Calculated properties

Calculations on Na2Co3Cl8 (R-3m) with r2SCAN+U yield a mean Bader charge (Na) of 0.89 e, a mean Bader charge (Co) of 1.28 e and a mean Bader charge (Cl) of -0.70 e.